## S at the coincidence interface of Cu(001) with TiN(001), most stable interstitial site, one solute atom per 0.83 nm², matched at 13:9 surface cells, rotated by 33.7°, TiN strained by 1.5% and 1.5%
DFT (r2SCAN) results
remark: not checked against measurements; an idealized interface, with no sites tried inside the TiN
energy of the segregated solute minus that of the solute on a substitutional site in bulk Cu: -1.28 eV

## Cu (fcc) sigma-9 (221)[1-10] symmetric tilt boundary containing Mg, one solute atom per 0.77 nm²
DFT (PBEsol) results
remark: the same calculation in r2SCAN missed its lab check
E_seg at the most favorable segregation site, relative to a substitutional site in bulk Cu (negative if bound): -0.36 eV

## S at the coincidence interface of Cu(111) with Ti(0001), substituting for Cu 1.1 Å from the interface plane, one solute atom per 0.66 nm², matched at 4:3 surface cells, rotated by 30°, Ti strained by -0.6% and -0.6%
DFT (r2SCAN) results
remark: not checked against measurements; an idealized interface, with no sites tried inside the Ti
energy of the segregated solute minus that of the solute on a substitutional site in bulk Cu: -0.99 eV

## Ag segregant at the Ta-terminated Cu(111)/WC-type TaN(0001) coincidence interface, one solute atom per 0.66 nm², matched at 4:3 surface cells, rotated by 30°, TaN strained by -0.6% and -0.6%
RPBE results
remark: not checked against measurements; an idealized interface, with no sites tried inside the TaN
E_seg at the most favorable segregation site, relative to a substitutional site in bulk Cu (negative if bound): -0.09 eV

## Ti at the coincidence interface of Cu(111) with β-Si3N4(0001), most stable interstitial site, one solute atom per 0.50 nm², matched at 9:1 surface cells, rotated by 0°, Si3N4 strained by -0.3% and -0.3%
DFT (r2SCAN) results
remark: not checked against measurements; an idealized interface, with no sites tried inside the Si3N4
energy of the segregated solute minus that of the solute on a substitutional site in bulk Cu: -0.56 eV

## Ru at the coincidence interface of Cu(111) with C-terminated 3C-SiC(-1-1-1), one solute atom per 0.72 nm², matched at 13:9 surface cells, rotated by 13.9°, SiC strained by -1.4% and -1.4%
DFT (r2SCAN) results
remark: not checked against measurements; an idealized interface, with no sites tried inside the SiC
E_seg at the most favorable segregation site, relative to a substitutional site in bulk Cu (negative if bound): -0.17 eV

## Ta at the coincidence interface of Cu(111) with bcc Ta(110), substituting on the most open Cu site, one solute atom per 0.78 nm², matched at 14:10 surface cells, rotated by 10.2°, Ta strained by 3.1% and -2.7%
DFT (r2SCAN) results
remark: not checked against measurements; an idealized interface, with no sites tried inside the Ta
energy of the segregated solute minus that of the solute on a substitutional site in bulk Cu: -0.72 eV

## Ti at the coincidence interface of Cu(111) with O-terminated α-Al2O3(0001), most stable interstitial site, one solute atom per 0.72 nm², matched at 13:4 surface cells, rotated by 13.9°, Al2O3 strained by -4.2% and -4.2%
DFT (r2SCAN) results
remark: not checked against measurements; an idealized interface, with no sites tried inside the Al2O3; a lower, rearranged form isn't counted; the host has moments that may be an artifact
energy of the segregated solute minus that of the solute on a substitutional site in bulk Cu: -5.32 eV